First-principles data

formula; system; functional; remark; ΔETS relative to the clean surface (gas-phase reference for both) [eV]
reaction Rh(acac)(CO)2* → Rh(acac)(CO)* + CO* on Rh(211) precovered with 1.7 acac per nm²; 1.78 nm² cell, acac: acetylacetonate; rev-vdW-DF2; "this method missed its lab check on clean surfaces' barriers; it binds differently on the clean surface"; 1.43